Calculations on lanthanum scandium oxide (LaScO3) [P3m1] (at p = 4 GPa) with mBJ (remark: doubtful) yield an electron effective mass m* of 1.54 m_0.
Calculations on Ba3Sn2TiO9 [P4/mmm] with r²SCAN yield an electron effective mass m* of 0.27 m_0.
Calculations on CdHgZn2S4 [P3m1] (+1% biaxial strain parallel to (0001)) with GGA-PBEsol yield an electron effective mass m* of 0.10 m_0.
With rev-vdW-DF2, we obtain for mercurous sulphate (Hg2SO4) [P2/c] (-3% biaxial strain parallel to (001)) an electron effective mass m* of 0.39 m_0.